Simulation summary

We ran r2SCAN+rVV10 on dimethylaluminum chloride on clean Cu(111) (molecular adsorbate, areal density 1.14 nm⁻²) and found that its shortest bond from adsorbate Al to surface Cu is 2.63 Å, its shortest bond from adsorbate Cl to surface Cu is 2.39 Å, its largest change in Al-Cl bond length on adsorption is 0.164 Å and its largest change in Al-C bond length on adsorption is 0.034 Å. We ran rev-vdW-DF2 on AlH3Cl adsorbed on Al-terminated θ-CuAl2(001) and found that its shortest bond from adsorbate Al to surface Cu is 2.48 Å, its shortest bond from adsorbate Al to surface Al is 2.73 Å, its shortest bond from adsorbate Cl to surface Al is 2.53 Å, its shortest bond from adsorbate H to surface Al is 1.76 Å, its Al-Cl bond length within the adsorbate is 2.28 Å and its longest Al-H bond length within the adsorbate is 1.77 Å.